Calculated properties

Within r2SCAN, Hf6BeN4 (space group C2/m, No. 12) is found to have a K0 of 207 GPa.
Within a search for surface states (r2SCAN+rVV10), Na2PdF5 (space group P21/c) (remark: may differ on a face or cut of like energy) is found to have a calculated total extent of surface states into the band gap of 0.08 eV, a calculated extent of occupied surface states into the band gap of 0.06 eV and a calculated band gap narrowing due to unoccupied surface states of 0.02 eV.